{"formula": "Ti(NH2)Cl2(ads) → Ti(NH)Cl2(ads) + H(ads) on TiN(100) with mixed N/Ti termination", "xc": "rev-vdW-DF2", "remark": "this method puts whole depositions too far uphill", "reaction energy with each species adsorbed separately [eV]": 0.43}
{"formula": "the reaction Si2H6* + Cl* → SiH3SiH2* + HCl* on Si-terminated Mo3Si(110)", "xc": "optB88-vdW//rev-vdW-DF2", "remark": "not checked against measurements; an adsorbate has partly split", "reaction energy with each species adsorbed separately [eV]": 0.55}
{"formula": "the reaction POF3* → PF3* + O* on Ir(111)", "xc": "RPBE//rev-vdW-DF2", "remark": "not checked against measurements", "reaction energy with each species adsorbed separately [eV]": -0.85}
{"formula": "bimolecular surface reaction of MoO2Br2 and BH2 adsorbates to MoO2Br and BH2Br adsorbates on the (321) face of molybdenum", "xc": "r²SCAN+rVV10//rev-vdW-DF2", "remark": "this method puts whole depositions too far uphill", "reaction energy with each species adsorbed separately [eV]": 1.09}
{"formula": "a-SiO2 with a surface OH coverage of 4.1 per nm²", "case": "reaction [C2H2N3]* + MoO2Cl2 → Cl* + [C2H2N3]MoO2Cl at a full inhibitor layer of 1,2,4-triazole (bound by triazole + OH* → C2H2N3* + H2O; 3.4 per nm²), 1.45 nm² cell", "xc": "ωB97M-V//r²SCAN+rVV10", "remark": "not checked against measurements; one patch of a glass that a learned potential made; the slab has a lower form", "E(adsorbed products) − E(separated reactants) [eV]": -0.32, "net reaction energy with reactants and products at infinite separation [eV]": 0.49}
{"formula": "decomposition of the BH adsorbate to B and H adatoms on ruthenium (10-11)", "xc": "rev-vdW-DF2", "remark": "not checked against measurements", "reaction energy with each species adsorbed separately [eV]": -0.46}
{"formula": "SiF2I* → SiF2* + I* on the Si-terminated TaSi2(10-12) surface", "xc": "optB88-vdW//rev-vdW-DF2", "remark": "not checked against measurements; the surface itself rearranges", "reaction energy with each species adsorbed separately [eV]": -0.28}
{"formula": "CH3N(CH)CH2CH2N(CH3)CH3(ads) → CH3N(C)CH2CH2N(CH3)CH3(ads) + H(ads) on NiAl(110) with mixed Al/Ni termination", "xc": "RPBE//rev-vdW-DF2", "remark": "not checked against measurements", "reaction energy with each species adsorbed separately [eV]": -0.25}
{"formula": "clean GaN(10-10) surface", "case": "etch step *NH2 + *NH → *N + NH3(g) (NH3 forming from NH2 and a neighbouring NH; once the site has reacted with 3 HCl), 0.99 nm² cell", "xc": "HSE06-D3(BJ)//r²SCAN+rVV10", "remark": "not checked against measurements; may include halogens' moves to other cations; other bonds change too; the initial surface may have a lower form", "reaction energy (to the separated products, at the best site found) [eV]": 3.14}
{"formula": "surface reaction AlH2I* → AlH2* + I* on the Al-terminated γ-TiAl(110) surface", "xc": "optB88-vdW//rev-vdW-DF2", "remark": "this method puts whole depositions too far uphill; a bond is so stretched that an adsorbate may be little more than its pieces", "reaction energy with each species adsorbed separately [eV]": 0.35}
{"formula": "AlH(CH3)F* → AlHF* + CH3* on Al/Ir-terminated IrAl(110)", "xc": "r²SCAN+rVV10//rev-vdW-DF2", "remark": "this method puts whole depositions too far uphill; a bond is so stretched that an adsorbate may be little more than its pieces", "reaction energy with each species adsorbed separately [eV]": 0.24}
{"formula": "reaction Me-amd* → CH3CNCH3* + CH3N* on Al-terminated RuAl(100)", "case": "Me-amd: N,N'-dimethylacetamidinate", "xc": "rev-vdW-DF2", "remark": "not checked against measurements", "reaction energy with each species adsorbed separately [eV]": 0.78}
{"formula": "Nb(110) whose terrace holds 0.8 F atoms per nm²", "case": "etch step *NbF2 + *F → NbF3(g) (the Nb is an adatom, and takes F from the terrace), 1.23 nm² cell", "xc": "RPBE//r²SCAN+rVV10", "remark": "not checked against measurements; the open-shell product is less sure", "reaction energy including product desorption [eV]": 2.91, "desorption energy (E_des) of the gas-phase product [eV]": 2.51}
{"formula": "Al(N(CH3)2)2F* → Al(N(CH3)2)2* + F* on the Al-terminated Al3Ta(110) surface", "xc": "r²SCAN+rVV10//rev-vdW-DF2", "remark": "this method puts whole depositions too far uphill", "reaction energy with each species adsorbed separately [eV]": 0.90}
{"formula": "bare Si(100) in the p(2×2) buckled-dimer reconstruction", "case": "reaction Ge2H6 → GeH2(GeH3)* + H*, 1.18 nm² cell", "xc": "r²SCAN+rVV10", "remark": "not checked against measurements", "E(adsorbed products) − E(separated reactants) [eV]": -2.46}
{"formula": "the reaction CH3CH(CH3)NCCHNC(C)CH3* → CH3CH(CH3)NCCHN* + CH3CC* on Al/Co-terminated CoAl(110)", "xc": "optB88-vdW//rev-vdW-DF2", "remark": "not checked against measurements", "reaction energy with each species adsorbed separately [eV]": 0.03}
{"formula": "reaction Cu(CH3CH(CH2)NC(CH3)NCH(CH3)CH3)* → Cu* + CH3CH(CH2)NC(CH3)NCH(CH3)CH3* on Al-terminated θ-CuAl2(001)", "xc": "RPBE//rev-vdW-DF2", "remark": "this method puts whole depositions too far uphill; the surface itself rearranges", "reaction energy with each species adsorbed separately [eV]": 0.01}
{"formula": "fragmentation Ta(NH2)F2(a) → TaF2(a) + NH2(a) on (10-11)-oriented ε-TaN with nitrogen termination", "xc": "RPBE//rev-vdW-DF2", "remark": "this method puts whole depositions too far uphill", "reaction energy with each species adsorbed separately [eV]": -0.24}
{"formula": "clean W(110)", "case": "reaction HfI4 → HfI3* + I* at a full inhibitor layer of acetylacetone (enol) (bound by Hacac → C5H7O2* + ½ H2; 2.7 per nm²), 1.48 nm² cell", "xc": "rev-vdW-DF2//r²SCAN+rVV10", "remark": "not checked against measurements", "E(adsorbed products) − E(separated reactants) [eV]": 0.59}
{"formula": "SiCl3CH3(ads) → SiCl2CH3(ads) + Cl(ads) on CoSi(100) with mixed Co/Si termination", "xc": "r²SCAN+rVV10//rev-vdW-DF2", "remark": "not checked against measurements; an adsorbed state has a lower form, perhaps behind a barrier; the slab's lower magnetic state isn't used", "reaction energy with each species adsorbed separately [eV]": -0.95}
{"formula": "clean TiC(100)", "case": "reaction MoF6 → MoF4* + F* + F* (in which further bonds part too), 1.21 nm² cell", "xc": "optB88-vdW//r²SCAN+rVV10", "remark": "not checked against measurements; other bonds change too", "reaction energy before product desorption, relative to the separated reactants, with the surface annealed [eV]": -3.70}
{"formula": "reaction SiH2I2* → SiHI2* + H* on Si-terminated CoSi2(111) precovered with 4.0 (Cp) per nm²", "case": "1.49 nm² cell", "xc": "r²SCAN+rVV10//rev-vdW-DF2", "remark": "not checked against measurements; the layer rearranges into a higher form than its reference, and a lower one may exist", "reaction energy with each species adsorbed separately [eV]": 0.18}
{"formula": "H-covered 2×2 AlN(0001) with adsorbed N adatoms", "case": "reaction Mg(C5H5)2(g) + H* → MgC5H5* + C5H6(g) (exchange with a surface group; the molecule's C atom bonds to the surface group's H atom, and the rest of the molecule stays on the surface) at a surface N adatom, 1.00 nm² cell", "xc": "r²SCAN+rVV10", "remark": "not checked against measurements", "net reaction energy including product desorption, from separated reactants to separated products [eV]": 0.62, "E(adsorbed products) − E(separated reactants), before desorption [eV]": -0.05, "E_des of the gaseous product [eV]": 0.67}
{"formula": "SiICH3(ads) → SiCH3(ads) + I(ads) on Si-terminated PtSi(011) (axes b < a < c)", "xc": "rev-vdW-DF2", "remark": "not checked against measurements", "reaction energy with each species adsorbed separately [eV]": -0.41}